First-principles data

## C4H5N3Se (P-1), P = 4.5 GPa
r²SCAN+D3(BJ) results
volume: 8.9 Å³ per atom